Formula, System, Method, Remark, "Trap energy above the valence band of 1L MoS₂, 0/-1 transition [eV]"
interstitial H near the interface of amorphous SiO2 on monolayer MoS2, "0.4 Å into the monolayer MoS2 from interface 2, bonded to 1 O at charge +1, bonded to 1 S at charge -1", HISS, one site in one model; a metastable level in HSE06; the same calculation in HSE06 missed its lab check, 1.99